Within r2SCAN, a Ru interstitial defect in MgAl2O4 spinel (remark: the guest may have taken a host atom's site) is found to have a distance from the Ru atom to its nearest neighbour, O (charge +4) of 1.96 Å. The band of the Ir-Si stretch of Si bonded to three C and Ir (mixed with the skeletal bend at Si bonded to three C and Ir; one mode per cell) at the reacting site before the step SiMe3* → SiMe2* + Me* (earlier: SiMe3(NMe2) dissociates at its bond to NMe2) on pristine Ir(111) (in-plane cell area of 1.0 nm²) was studied in rev-vdW-DF2 (remark: such values missed their lab check in r2SCAN+rVV10), where its harmonic wavenumber equals 301 cm-1. the gas-phase dissociation Hf(NMe2)3(OSiH3)⁺ → Hf(NMe2)3⁺ + SiH3O was studied in ωB97M-V//ωB97X-D3(BJ) (remark: not checked against measurements), where its dissociation energy at 0 K equals 4.25 eV. Nb at the Σ3 (112)[1-10] symmetric tilt grain boundary in fcc Cu (one solute atom per 0.63 nm²) was studied in r2SCAN (remark: this method missed its lab check), where its segregation energy from a substitutional site in bulk Cu (negative if bound) (most stable site) equals -0.37 eV. The band of the bend of OH bonded to Ga (the higher in wavenumber of 2 such; one mode per cell) at the reacting site before the step O-H* + MoO2Cl2 → O-MoO2Cl* + HCl on a-InGaZnO4 surface at a coverage of 6.9 OH/nm² (in-plane cell area of 1.2 nm²) was studied in r2SCAN+rVV10 (remark: not checked against measurements; one small patch, and a learned potential made the glass), where its infrared intensity (per cell, field normal to the surface) equals 19 km/mol. Ge–Si bond cleavage in GeH(SiH3)(OH)-SiH3 (SiGe cluster model) by OH⁻ and N(CH3)4⁺ in aqueous solution (adduct-free direct pathway, 1 M etchant as a preformed complex, 3 added explicit waters) was studied in ωB97M-V/C-PCM//B3LYP-D4 (remark: this method missed its lab check; the change with temperature is unreliable; ωB97M-V's barriers for Ge and SiGe are far above those from measured etch rates), where its log10 of the Eyring rate per bond in s⁻¹ (80 °C, 1 mol/L of preassociated etchant) equals -0.1. Within r2SCAN ΔSCF, a vacancy–Ti defect pair (V(Mg)–Ti(Mg)) in MgO (Fm-3m) (charge 0, atom: O with 1 Ti at 2.00 Å and 5 Mg at 2.14 to 2.25 Å, 2.0 Å from the defect) (remark: such values missed their lab check) is found to have a core-level O 1s binding-energy shift (relative to the perfect crystal) of 0.67 eV, an initial-state part of the O 1s shift (relative to the perfect crystal) of 1.09 eV and a final-state (screening) part of the O 1s shift (relative to the perfect crystal) of -0.42 eV. An O atom (neighbours In at 2.08 Å (which has 5 O), In at 2.09 Å (5 O), In at 2.19 Å (5 O), In at 2.39 Å (6 O)) in amorphous indium gallium zinc oxide with an atomic ratio of In:Ga:Zn = 10:1:1 (defect-free, melt-quenched sample 5) was studied in LAK ΔSCF on r2SCAN geometries (remark: not checked against measurements; a learned potential made the glass), where its core-level O 1s binding-energy shift (relative to its element's mean in the defect-free film) equals 0.64 eV.